According to r2SCAN, a Ga atom (with a share of the trapped electrons; neighbours O at 1.88, 1.90 and 1.91 Å; nearest metal Ga at 2.44 Å; 1.65 Å from the defect) at an O vacancy (charge 0; the missing O was bonded to 3 Ga; nearest metals Ga at 1.5 Å, Ga at 1.6 Å, Ga at 2.2 Å, Ga at 3.4 Å and Ga at 3.7 Å) in amorphous Ga-Zn-O with Ga:Zn = 5:1 (remark: a learned potential made the glass) has an increase in s-electron count within the atomic sphere relative to the same atom without the defect of 0.11. According to scalar-relativistic CCSD(T), an isolated pair of neutral Ni and Sn atoms (lowest electronic state found, relative to the separate atoms) (remark: not checked against measurements) has an E_int at R = 0.8 Å of 395.8 eV, an E_int at R = 0.9 Å of 249.6 eV, an E_int at R = 1 Å of 158.3 eV, an E_int at R = 1.1 Å of 98.76 eV, an E_int at R = 1.2 Å of 61.25 eV and an E_int at R = 1.4 Å of 23.80 eV.